Computed values

Within hybrid DFT (HSE06), a (100) slab of orthorhombic NiPS (Pca21, no. 29) (d_slab = 10.9 Å) is found to have a work function of 5.4 eV.